Computed values

Q: What does rev-vdW-DF2//r2SCAN+rVV10 give for the reaction Si2H6(g) → SiH3* + SiH3* (dissociative adsorption) at the two atoms of the upper terrace's last dimer (bare Si and bare Si) on otherwise H-terminated Si(001)-(2×1) with rebonded SB steps (4.73 nm² cell) (remark: not checked against measurements)?
A: The adsorption energy before reaction (negative if bound) is -0.35 eV and the reaction energy (from the separated reactants to the product) is -2.38 eV.

Q: What does DFT (PBEsol) give for polar Pca2₁ Hf0.5Zr0.5O2 containing Zn on 3.12% of cation sites together with compensating O-site vacancies on 1.56% of O sites (stress-free, one quasi-random Zr16Hf15ZnO63 cell, uniform polarization reversal with the polar and spacer layers swapping roles) (remark: not checked against measurements; another path to the same state is lower)?
A: The switching barrier is 100.4 meV per formula unit.

Task: estimate the DFT (PBEsol) result for wurtzite GaN with Be on 2.08% of the cation sites and O on 2.08% of the anion sites (stress-free, one quasi-random Ga47BeN47O cell) (remark: not checked against measurements).
Answer: static permittivity perpendicular to c (at fixed strain) 10.33 and static permittivity along c (at fixed strain) 11.23

Task: estimate the harmonic transition-state theory on optB88-vdW//rev-vdW-DF2 result for the reaction Al(CH3)3Cl* + TiCpCl2* → Ti(CH3)CpCl2* + Al(CH3)2Cl* on Al-terminated Al3Ti(110) (remark: the same calculation in rev-vdW-DF2 missed its lab check on barriers; an adsorbate has partly split; only an estimate, as no saddle converged).
Answer: log10 of the backward rate constant in s⁻¹ (300 °C, per site at unit coverages) 6.0

Task: estimate the DFT (r2SCAN) result for an O-for-As substitution (OAs) in AlAs (charge -1) (remark: such values missed their lab check, which had only other elements).
Answer: initial-state Al 2p binding-energy shift from the perfect crystal (mean over 2 atoms 1.8 Å from the defect's centre) 0.18 eV, initial-state Al 2p binding-energy shift from the perfect crystal (one atom 2.0 Å from the defect's centre) 0.10 eV, initial-state Al 2p binding-energy shift from the perfect crystal (one atom 3.1 Å from the defect's centre) -0.76 eV, initial-state Al 2p binding-energy shift from the perfect crystal (one atom 3.9 Å from the defect's centre) -0.30 eV, initial-state Al 2p binding-energy shift from the perfect crystal (mean over 2 atoms 4.1 Å from the defect's centre) -0.38 eV and initial-state Al 2p binding-energy shift from the perfect crystal (mean over 2 atoms 5.4 Å from the defect's centre) -0.42 eV

Task: estimate the DFT (PBEsol) result for A15 Mo3Os in Pm-3n (r2SCAN structure).
Answer: product ρλ of resistivity and mean free path (constant mean free path) 7.74 ×10⁻¹⁶ Ω m²

Q: What does transition-state theory with Eckart tunneling on PW6B95-D3(BJ)//ωB97X-D3(BJ) give for the gas-phase silylation reaction Ga(CH3)3 + SiH4 → Ga(SiH3)(CH3)2 + CH4 (remark: not checked against measurements)?
A: The log10 of the rate constant in cm³ molecule⁻¹ s⁻¹ (100 °C, high-pressure limit) is -32.0, the log10 of the rate constant in cm³ molecule⁻¹ s⁻¹ (200 °C, high-pressure limit) is -28.0, the log10 of the rate constant in cm³ molecule⁻¹ s⁻¹ (300 °C, high-pressure limit) is -25.3 and the log10 of the rate constant in cm³ molecule⁻¹ s⁻¹ (400 °C, high-pressure limit) is -23.4.

Q: What does transition-state theory on HSE06-D3(BJ)//r2SCAN+rVV10 give for the reaction O-H* + butanal → O-(butanal·H)* on amorphous WO3, OH coverage 4.1 nm⁻² (native WOx model) (1.46 nm² cell, gas at 10 Pa) (remark: r2SCAN+rVV10 missed its lab check on sticking probabilities; one patch of a glass that a learned potential made; the product can fall back, so it assumes a further step that takes 1 s)?
A: The log10 of the net rate per site in s⁻¹, ignoring competing reactions (150 °C) is -6.2, the log10 of the net rate per site in s⁻¹, ignoring competing reactions (250 °C) is -7.8, the log10 of the net rate per site in s⁻¹, ignoring competing reactions (350 °C) is -8.9 and the log10 of the net rate per site in s⁻¹, ignoring competing reactions (450 °C) is -9.7.

Task: estimate the r2SCAN+rVV10 result for Al-substituted wurtzite Zn0.67Mg0.33O (cation-site fraction 8.33%) with compensating cation vacancies (cation-site fraction 4.17%) (stress-free, one quasi-random Zn26Mg16Al4O48 cell).
Answer: mean Born effective charge of Zn (perpendicular to c) 1.98 e, mean Born effective charge of Zn (along c) 2.04 e, mean Born effective charge of Mg (perpendicular to c) 1.90 e, mean Born effective charge of Mg (along c) 1.98 e, mean Born effective charge of Al (perpendicular to c) 2.67 e and mean Born effective charge of Al (along c) 2.69 e

Task: estimate the hybrid DFT (HSE06) result for N on O's site in amorphous In2O3 (at an O site originally bonded to In at 2.06 Å, In at 2.13 Å, In at 2.21 Å, In at 2.44 Å, Fermi level at the conduction band minimum, against ½N2 and ½O2) (remark: a learned potential made the glass; not checked against measurements, and a related check on crystals missed; one site in one model).
Answer: formation energy (charge +1) 4.93 eV and formation energy (charge -1) 4.25 eV

Task: estimate the harmonic transition-state theory on RPBE//rev-vdW-DF2 result for the reaction CH3NCH* → CH3N* + CH* on Si-terminated TiSi(210) (axes b < c < a).
Answer: log10 of the forward rate constant in s⁻¹ (200 °C) 4.0, log10 of the forward rate constant in s⁻¹ (300 °C) 5.7, log10 of the forward rate constant in s⁻¹ (400 °C) 6.9 and log10 of the backward rate constant in s⁻¹ (300 °C, per site at unit coverages) -2.2

Q: What does r2SCAN+rVV10 give for monoclinic ZrO2 (P21/c) with uncompensated O vacancies on 3.12% of O sites (clamped to the polar phase's (001) plane at +2% biaxial strain, in its own lowest orientation, Zr32O62 cell)?
A: The effective coordination number of Zr is 6.5, the mean bond length of Zr is 2.139 Å, the effective coordination number of O is 3.4 and the mean bond length of O is 2.141 Å.

Q: What does r2SCAN+rVV10 give for wurtzite Al0.75Sc0.25N with 2.08% Gd on the cation sublattice (stress-free, one quasi-random Al35Sc12GdN48 cell, uniform polarization reversal through the layered hexagonal structure)?
A: The spontaneous polarization (half the charge switched along c) is 116.3 μC/cm², the mean travel of the anions relative to the cations is 1.101 Å and the effective charge of an anion over its travel is -3.00 e.

Q: What does HSE06 on r2SCAN geometries give for an O atom (bonded to 2 In, 1 Ga and 1 Zn; 3.60 Å from the defect) at an O vacancy holding two H (charge +2; as one H on metal and a hydroxyl; the missing O was bonded to 2 In and 1 Ga; nearest metals Ga at 1.8 Å, In at 2.1 Å, In at 3.0 Å, Ga at 3.7 Å and Ga at 3.7 Å) in InGaZnO4 with an amorphous structure (remark: such values missed their lab check; a learned potential made the glass)?
A: The quadrupole coupling C_Q of ¹⁷O is 3.07 MHz.

Task: estimate the rev-vdW-DF2 result for the band of the antisymmetric Hf-Cl stretch of Cl bonded to Hf (one mode per cell) at the reacting site after the step O-H* + HfCl4 → O-HfCl3* + HCl on (2×1)-reconstructed Ge(100) surface with each dimer capped by one OH and one H and all OH on the same side of the row (1.3 nm² cell) (remark: the product may have lower forms).
Answer: mean length of the stretching bonds 2.415 Å

Task: estimate the PBE0-D3(BJ) result for the gas-phase reaction GaMe2Cl → GaMe2 + Cl.
Answer: Ga-Cl distance to the leaving ligand in the reactant 2.169 Å, total Wiberg-Mayer bond order to the leaving ligand 0.94, relaxed force constant of the bond that breaks 205 N/m, Bader charge on the leaving ligand in the reactant -0.65 e and electronic dissociation energy to unrelaxed fragments 470 kJ/mol

Task: estimate the RPBE//rev-vdW-DF2 result for the surface reaction SiH(ads) → H(ads) + Si(ads) on Ru(0001).
Answer: activation barrier from the adsorbed reactant 0.19 eV

Q: What does r2SCAN+rVV10 give for a shorted capacitor of polar (Pca21) Hf0.5Zr0.5O2 (111) between Ru(0001) electrodes (6 cation planes thick, ordered alloy, hcp Ru strained to fit the film, abrupt single-domain model, polarization counted from cubic fluorite, at the interface that the polarization points away from) (remark: not checked against measurements)?
A: The areal density of contacts from the film's O to the electrode's Ru is 11.0 per nm², the shortest length of contacts from the film's O to the electrode's Ru is 1.98 Å, the mean length of contacts from the film's O to the electrode's Ru is 2.18 Å, the areal density of contacts from the film's Zr to the electrode's Ru is 17.7 per nm², the shortest length of contacts from the film's Zr to the electrode's Ru is 2.96 Å and the mean length of contacts from the film's Zr to the electrode's Ru is 3.44 Å.

Task: estimate the RPBE//rev-vdW-DF2 result for adsorbed CO2 on Mo(110) with preadsorbed CO at 7.1 per nm² (1.12 nm² cell) (remark: the same calculation in rev-vdW-DF2 missed its lab check on clean surfaces).
Answer: adsorption energy (negative if bound) 0.06 eV and change in adsorption energy from the clean surface (positive if weaker) 0.64 eV

Task: estimate the rev-vdW-DF2 result for SiH2Cl2 adsorbed on Ru/Si-terminated CsCl-type RuSi(110) (remark: some starts fell apart, so it may be short-lived).
Answer: zero-point energy change on adsorption -0.05 eV, net Bader charge on the adsorbate -0.02 e, work function change on adsorption (one adsorbate per 0.97 nm²) 0.17 eV and highest harmonic wavenumber of the adsorbate 1759 cm-1

Task: estimate the scalar-relativistic LDA result for a two-atom system of uncharged Zr and Ba in free space (lowest electronic state found, head-on collision, by centre-of-mass energy) (remark: not checked against measurements).
Answer: distance of closest approach (at 1 eV) 2.077 Å, distance of closest approach (at 3 eV) 1.978 Å, distance of closest approach (at 10 eV) 1.786 Å, distance of closest approach (at 30 eV) 1.546 Å, distance of closest approach (at 100 eV) 1.251 Å and distance of closest approach (at 300 eV) 0.972 Å

Q: What does r2SCAN+rVV10 give for the reaction Si-Si + HF → Si-F + H-Si of one molecule with one Si-Si bond in hydrogenated amorphous silicon, with 10% H (modelled as H12Si108) (at one 2.37 Å bond picked as typical, with the attacked Si bonded to 4 Si, and the leaving Si to 4 Si at angles of 90°, 96° and 116° to the bond) (remark: not checked against measurements; a learned potential made the glass; some cells of the glass have a lower form)?
A: The energy of the molecule beside the bond before it reacts (relative to the free gas and the empty glass) is 0.94 eV.

Q: What does DFT (PBEsol) give for the silicon impurity atom on the (100) facet of Cu in Fm-3m (unreconstructed, with the step along [011], on the vicinal (9 -1 1) surface with terraces 11.4 Å wide, one Si per 7.6 Å of step, with Si as an adatom on the terrace) (remark: converged only to about 0.04 eV)?
A: The change in the work function from the clean surface's is 0.11 eV.

Task: estimate the hybrid DFT (HSE06) result for a Fe interstitial defect (Fe_i) in 2H-MoS2 (remark: a lower state may be missing; less sure for a partly filled d or f shell; this method missed its lab check).
Answer: transition level above valence band (+2/+1) 0.46 eV, transition level below conduction band (+2/+1) 0.98 eV, transition level above valence band (+1/0) 1.22 eV and transition level below conduction band (+1/0) 0.22 eV